Simulation summary

Q: What does DFT-PBEsol give for the (0001) surface of Sr3NiPd8 (P-6m2)?
A: The surface energy γ is 1.1 J m-2.

Q: What does diffusion Monte Carlo on cohesion (with LDA's fixed nodes) give for MgBe8P6 (P21/m)?
A: The cohesive energy E_coh from diffusion quantum Monte Carlo is 3.60 eV/atom.

Q: What does DFT-r2SCAN give for CaYCuO3 (P21/m, no. 11)?
A: The formation energy is -2.7 eV/atom.

Task: estimate the DFT-r2SCAN result for CsAgI2 (C2/c, no. 15).
Answer: incompressibility 13 GPa